{"compound": "spinel CdAl2S4", "space_group": "Fd-3m", "method": "r²SCAN", "compression modulus [GPa]": 88, "measured": "CdAl2S4 (defect chalcopyrite, I-4): bulk modulus = 44.6 GPa (second-order Birch-Murnaghan fit, high-pressure X-ray diffraction)"}
{"compound": "Cu2CdSiSe2S2", "space_group": "C2", "method": "HSE06", "computed energy gap [eV]": 1.88}
{"compound": "LaInPb6", "space_group": "Fm-3m", "method": "r²SCAN", "shear modulus of elasticity [GPa]": 12, "Young's modulus E [GPa]": 34}
{"compound": "Y2HfTa2Ge4", "space_group": "P21", "method": "r²SCAN", "average vacancy-set energy [eV]": 2.18}
{"compound": "Ba5Hf2S11", "space_group": "P-1", "method": "r²SCAN", "computed direct band gap [eV]": 1.02}
{"compound": "Pd4Pb(0001)", "space_group": "R-3m", "method": "the study of adsorption in HSE06+D4 (starting from r²SCAN's structures)", "ΔE_ads of S (HSE06-D4) [eV]": -1.23}
{"compound": "MgSi4C4O", "space_group": "P-3m1", "method": "r²SCAN+rVV10", "density [g/cm³]": 3.26, "energy relative to competing phases [meV per atom]": 45, "cohesive energy [eV per atom]": 6.30}
{"compound": "fcc Ag(111)", "method": "the study of adsorption in BEEF-vdW (on RPBE's structures)", "BEEF-vdW ensemble spread in ΔE_ads(COOH) [eV]": 0.19, "Bayesian error estimate σ for the difference in COOH and HCOO adsorption energies (BEEF-vdW) [eV]": 0.15, "BEEF-vdW ensemble spread in ΔE_ads(HCOO) [eV]": 0.23}
{"compound": "Y5Sn3", "space_group": "P63/mcm", "method": "r²SCAN", "computed energy gap [eV]": 0.00}
{"compound": "CoVO4(011)", "space_group": "Cmcm", "system": "on: anion, u: Co 1.3", "method": "r²SCAN+U with 1.3 eV on Co", "E_ads(H) on an anion [eV]": -1.53}
{"compound": "Y3Ga4IrO12", "space_group": "Ia-3", "method": "r²SCAN", "formation enthalpy [eV per atom]": -2.61}
{"compound": "Cs6Ag3MnTa2Te12", "space_group": "Fddd", "system": "neutral Ag vacancy", "method": "r²SCAN+rVV10", "vacancy-induced Δμ_tot [μB]": 1}